formula & space group & system & functional & result \\
\hline
In$_2$GaP$_3$ & Cm & ordered variant in Cm & LDA & V/N 23 Å^3/atom \\
CrCoF2Cl2 & Cmmm & - & PBEsol & V/N 15 Å^3/atom \\
TiTaNi$_2$Si$_4$ & P2/m & - & PBE & ΔE$_f$ -0.4 eV atom⁻¹ \\
Cd$_2$HgTe$_3$ & I$\bar{4}$m2 & biaxial ε$_∥$ = -1.6%, (001) plane & PET-OMAD-S (machine-learned potential) & lowest Γ-point phonon frequency excluding acoustic modes (imaginary reported as negative) 22.26 1/cm \\